formula & system & functional & remark & κL reduction at room temperature [%] & additional thermal resistivity at room temperature [m K/kW] \\
\hline
sphalerite zinc telluride & phosphorus at the zinc position, charge state +1, free-carrier scattering neglected, defect concentration 1 × 10²⁰ cm⁻³ & r2SCAN + T-matrix and Boltzmann transport & this method missed its lab check on dopants that give free carriers; the defect's scattering is probably a little low & 59 & 80 \\
4H-carborundum & iron at the silicon position, 4H polytype, hexagonal silicon site, q = +2, 2 unpaired spins, without phonon-carrier scattering, defect density 1e20 cm⁻³, orientation-averaged & r2SCAN + T-matrix and Boltzmann transport & this method missed its lab check on dopants that give free carriers; the defect's scattering is probably a little low; leaves out scattering by the defect's spin or reorientation & 46 & 2.0 \\